Computed values

Within DFT-HSE06, a V_O + H + F complex near the a-Al2O3/a-SiO2 interface (1.2 Å into the amorphous Al2O3 from interface 1) (remark: one site in one model; a nearby site is lower; a lower state of another sort isn't counted; includes a wider rearrangement of the stack; a lower structure may be missing; not checked against measurements) is found to have a passivation reaction energy (negative if exothermic) exchanging atoms with H2 molecules and F2 molecules, Fermi level at mid-gap of amorphous Al2O3 of -5.35 eV and a reaction energy for defect + HF → passivated defect (negative if exothermic), Fermi level at midgap of amorphous Al2O3 of -2.45 eV.
Within DFT-HSE06, an O vacancy with added H and F near the interface of SiO2 on Si0.75Ge0.25(001) strained to Si (0.3 Å into the Si0.75Ge0.25 from interface 1) (remark: one site in one model; not checked against measurements) is found to have a passivation energy relative to molecular H2 and F2, EF at Si0.75Ge0.25 mid-gap, negative when exothermic of -4.32 eV and a passivation reaction energy (negative if exothermic) from HF (Fermi level at mid-gap of Si0.75Ge0.25) of -1.41 eV.